Computed values

Task: estimate the revPBE+D3(BJ) result for In₂Ga₂PAs₂Sb in Pmm2 (+0.8% uniaxial strain along [001]).
Answer: energy relative to the unstrained cell 0.297 meV/atom and uniaxial stress, positive in tension 0.455 GPa

Q: What does SevenNet-0 (machine-learned potential) give for Pt₃PdSi₄ in Pm (+1.2% shear strain between [001] and [100])?
A: The energy relative to the unstrained cell is 0.378 meV/atom and the shear stress is 0.638 GPa.